Calculated properties

When cubic GaZr$_3$C [Pm-3m, #221] is calculated with DFT (PBEsol), the K$_0$ is 146 GPa.

When tetragonal MgCaSe$_2$ [P4/mmm, #123] is calculated with HSE06 hybrid DFT, the calculated band gap E$_g$ is 2.13 eV.

We ran SG4 on In2S2Se [R-3m] and found that its electron effective mass m* is 0.23 m_0.

We ran HISS on tetragonal zircon VBiO$_4$ (biaxially strained by +2.25% in the (001) plane, cell otherwise fixed) and found that its lowest optical phonon frequency at Γ (imaginary shown as negative) is -74.66 cm⁻¹.

We ran r²SCAN+SOC on SnGe3Si6 [R3m] (+1.2% biaxial strain in the (0001) plane) and found that its volume per atom is 22.7 A^3/atom.

When trigonal Ti$_3$NbSb$_2$P$_2$ [P3m1, #156] (under uniaxial strain of +3% in the [0001] direction, other dimensions fixed) is calculated with r²SCAN+SOC, the electronic DOS in a window of about ±0.2 eV centered on the Fermi energy is 0.440 states/eV per atom.

When orthorhombic Al$_5$Hf [Cmmm, #65] (uniaxially strained by +1% along [001]) is calculated with TPSS, the electronic DOS in a window of about ±0.2 eV centered on the Fermi energy is 0.543 states/eV per atom, the ΔE vs. the undeformed cell is 0.374 meV per atom and the tension-positive uniaxial stress is 0.762 GPa.

We ran r²SCAN+rVV10 on orthorhombic RhZnScO$_4$ [Imma, #74] and found that its formation enthalpy is -2.22 eV per atom.

We ran r2SCAN meta-GGA on hexagonal TiHf$_2$S$_3$ [P-62c, #190] and found that its D$_{calc}$ is 8.421 g cm⁻³, its average nearest-neighbor distance is 2.565 angstrom, its cell length a is 5.825 angstrom, its c is 6.725 angstrom, its average distance d$_{avg}$ from Ti to the 6 nearest atoms is 2.561 angstrom and its average distance d$_{avg}$ from Hf to the 6 nearest atoms is 2.572 angstrom.

We ran RS-DDH on trigonal Sn$_2$TiSrBa$_2$O$_9$ [P-3m1, #164] and found that its calculated band gap E$_g$ is 5.05 eV.

We ran r2SCAN meta-GGA on monoclinic TlNa$_2$KBrCl$_3$ [Pm, #6] (-3% (001) biaxial strain) (remark: without LO-TO splitting) and found that its highest-frequency Γ mode without LO–TO splitting is 189 cm⁻¹.

We ran r2SCAN meta-GGA on trigonal Fe$_7$Pt$_2$ [P-31m, #162] and found that its net magnetic moment μ is 2.34 μB/atom.

When monoclinic Ca$_4$PCl$_5$ [C2/m, #12] (uniaxially strained by +1% along [100]) is calculated with DFT (PBEsol), the lowest optical phonon frequency at Γ (imaginary shown as negative) is 56.38 cm⁻¹, the mean high-frequency relative permittivity is 3.635 and the static refractive index n(0) averaged over directions is 1.907.

We ran HSEsol on tetragonal Nb$_4$N$_5$ [I4/m, #87] and found that its calculated band gap E$_g$ is 0.00 eV.

We ran DFT-LDA on cubic AlScO$_3$ [Pm-3m, #221] and found that its lowest optical phonon frequency at Γ (imaginary shown as negative) is -264.2 cm⁻¹.

We ran DFT (PBEsol) on orthorhombic AuRbS [Cmcm, #63] (same cell size and shape as KAuS) and found that its lowest optical phonon frequency at Γ (imaginary shown as negative) is 41.18 cm⁻¹.

We ran DFT-LDA on tetragonal CrYSi [P4/nmm, #129] (remark: not the ground state; doubtful: it includes the strain energy of another functional's geometry) and found that its formation enthalpy is -0.41 eV per atom.

We ran B3PW91 on tetragonal ZrNI [P4/nmm, #129] and found that its calculated minimum direct band gap is 3.151 eV.

When BaPO3 [C2/m] is calculated with DFT (PBEsol) (remark: doubtful: it relaxed to a cell whose proportions differ from the given one's by over 8%; without LO-TO splitting), the highest-frequency Γ mode without LO–TO splitting is 697 cm⁻¹.

When tetragonal Ga$_4$InP$_5$ [I-4m2, #119] is calculated with GFN1-xTB (tight binding), the lowest optical phonon frequency at Γ (imaginary shown as negative) is 57.22 cm⁻¹.

We ran HSE06 hybrid DFT on rhombohedral Au$_2$NiIr$_2$ [R-3m, #166] and found that its net magnetic moment μ is 0.14 μB/atom.

We ran HSE06 hybrid DFT on rhombohedral MgSn$_4$S$_5$ [R-3m, #166] and found that its calculated band gap E$_g$ is 0.00 eV.

We ran optPBE-vdW on MgMnO3 [R-3] (remark: not the ground state) and found that its formation enthalpy is -2.40 eV per atom.

When YAlO3 (Pnma) is measured, the density is 5.37 g/cm³ (298 K, Ce-activated). When YAlO3 [Imma] is calculated with HSE06 hybrid DFT, the D$_{calc}$ is 5.403 g cm⁻³, the average nearest-neighbor distance is 1.954 angstrom, the cell length a is 5.195 angstrom, the b-axis length is 7.414 angstrom, the c is 5.231 angstrom and the average distance d$_{avg}$ from Al to the 6 nearest atoms is 1.890 angstrom.

When hexagonal CoTiGe [P-6m2, #187] is calculated with HSEsol, the electronic DOS in a window of about ±0.4 eV centered on the Fermi energy is 0.405 states/eV per atom, the near-E$_F$ spin polarization is 3.01 % and the maximum site-projected spin moment is 1.201 μ_B.

When c-BAs (uniaxially strained by +3% along [001]) is calculated with DFT-LDA, the lowest optical phonon frequency at Γ (imaginary shown as negative) is 688.4 cm⁻¹.

We ran OFR2 on SrMgAgSn2 [I-4m2] (+1.5% uniaxial strain along [001]) and found that its electronic DOS in a window of about ±0.2 eV centered on the Fermi energy is 0.220 states/eV per atom, its ΔE vs. the undeformed cell is 1.890 meV per atom and its tension-positive uniaxial stress is 1.314 GPa.

When Ti2MoNbRu4 [P4/mmm] is calculated with MACE-MPA-0 (machine-learned potential), the K$_0$ is 223 GPa.

When MgHg2Zn3S6 [P3m1] is calculated with DFT (PBEsol), the lowest optical phonon frequency at Γ (imaginary shown as negative) is 21.10 cm⁻¹.

When beta-MgAgSb [P4/nmm] (+2.25% biaxial strain in the (100) plane, other dimensions held) is calculated with DFT (PBEsol), the electronic DOS in a window of about ±0.2 eV centered on the Fermi energy is 0.154 states/eV per atom, the ΔE vs. the undeformed cell is 9.404 meV per atom and the mean biaxial stress (tension positive) is 2.925 GPa.

We ran HSE06 hybrid DFT on FeCo2Pb [Fm-3m] (on the lattice of FeCo2Ge) and found that its lowest optical phonon frequency at Γ (imaginary shown as negative) is 222.8 cm⁻¹.

When tetragonal CuPdCaP$_2$ [I-4m2, #119] is calculated with PET-OMat-S (machine-learned potential), the C$_{44}$ is 52.48 GPa, the VRH Poisson's ratio is 0.308, the aggregate compressional wave velocity V$_P$ is 5.341 km s⁻¹, the aggregate shear-wave velocity V$_S$ is 2.811 km s⁻¹ and the elastic-constant Debye temperature T$_D$ is 368.6 K.